According to ωB97M-V//ωB97X-D3(BJ), the gas-phase oxidative addition Cu(acac) + SiH4 → CuH(SiH3)(acac) (acac: acetylacetonate) (remark: this method missed its lab check on transition metals' reaction enthalpies; a species has a lower, rearranged form; a species is a high-lying triplet, not what would really form) has a reaction enthalpy at 298 K of 205.5 kJ/mol, a Gibbs energy of reaction at 100 °C and 1 bar of 243.4 kJ/mol, a Gibbs energy of reaction at 200 °C and 1 bar of 254.1 kJ/mol, a Gibbs energy of reaction at 300 °C and 1 bar of 264.6 kJ/mol and a Gibbs energy of reaction at 400 °C and 1 bar of 274.9 kJ/mol. At the PW6B95-D3(BJ)//ωB97X-D3(BJ) level, the gas-phase ligand exchange Zr(N(CH3)2)4 + BH3 → ZrH(N(CH3)2)3 + BH2N(CH3)2 (remark: not checked against measurements) shows a reaction enthalpy at 298 K of -78.8 kJ/mol.